Calculated properties

Formula, Symmetry, Case, Functional, Remark, "Rh-rich equilibrium activation enthalpy of diffusion via V_Rh, with its most stable site as the zero of energy [eV]", "Activation energy for Rh-vacancy-mediated diffusion at equilibrium under Al-rich conditions, referenced to the most stable site [eV]"
RhAl, Pm-3m, "dissolved Au, rich limits set by the pure elements or spontaneous vacancies, ignoring other compounds", optB86b-vdW on r2SCAN geometries, the same calculation in r2SCAN missed its lab check; this route is in doubt, 6.67, 3.02